Computed values

According to GGA-PBEsol, the Ta-Ti-Co-Cu compound TaTiCo$_{3}$Cu (R3m) (under uniaxial strain of +0.8% in the [0001] direction) has an average volume per atom of 12.3 A^3/atom.

At the PET-OMAD-S (machine-learned potential) level, Cu2SiS2Se (Imm2) shows an average volume per atom of 18.1 A^3/atom.

At the HISS level, the Hf-Mo compound HfMo$_{5}$ (Cmmm) shows a calculated energy gap of 0.00 eV.

At the GGA-PBEsol level, the Mg-Au-Ag compound MgAu$_{5}$Ag$_{2}$ (I4/mmm) (biaxial ε$_{∥}$ = +0.75%, (100) plane) shows a DOS within ~0.2 eV of E$_{F}$ of 0.281 states/eV per atom, a ΔE vs. the undeformed cell of 0.514 meV per atom and an average in-plane stress (σ$_{xx}$ + σ$_{yy}$)/2 (tensile > 0) of 0.756 GPa.

At the PBE0 level, Al$_{4}$AsSb$_{3}$ (Pc) shows a calculated energy gap of 2.29 eV.

According to GGA-PBEsol, the W-Fe-Pt compound W$_{2}$FePt$_{9}$ (P4/mmm) has a stiffness matrix element C13 of 237.4 GPa, a stiffness matrix element C33 of 368.3 GPa, a stiffness matrix element C44 of 132.0 GPa, a maximum site-projected spin moment of 3.205 μ_B, a polycrystalline Poisson's ratio ν (Hill average) of 0.338 and a v$_{L}$ (polycrystal) of 4.556 km s⁻¹.

According to r²SCAN, LiNbO3-type ZnGeO$_{3}$ has an average volume per atom of 9.5 A^3/atom.

According to GGA-PBEsol, the molybdenum cobalt nickel silicide MoCo$_{2}$NiSi$_{5}$ (Cm) (under uniaxial strain of +1% in the [001] direction) has a DOS within ~0.2 eV of E$_{F}$ of 0.182 states/eV per atom, a ΔE vs. the undeformed cell of 0.959 meV per atom and a σ$_{uniaxial}$ (tensile > 0) of 2.329 GPa.

According to RPA@r2SCAN, the zinc zirconium nitride ZnZrN$_{2}$ (I4$_{1}$/amd) (remark: doubtful: it includes the strain energy of another functional's geometry) has a ΔE$_{f}$ of -1.00 eV/atom.

According to EAM (force field), the W-Cu-Ni compound WCuNi$_{6}$ (P4/mmm) has a B$_{0}$ of 185 GPa.

At the evGW0@PBEsol level, Li$_{8}$Se$_{3}$SO$_{16}$ (P2) shows an absorption edge at α = 10 μm⁻¹ of 8.427 eV, a R(589 nm) of 4.725 %, an index of refraction n for 589 nm light of 1.556, an extinction coefficient κ (λ = 589 nm) of 0.000, an index of refraction n for 193 nm light of 1.674 and an extinction coefficient κ (λ = 193 nm) of 0.000.

At the r²SCAN level, LiZrNO (Pmmn) shows an average volume per atom of 10.9 A^3/atom.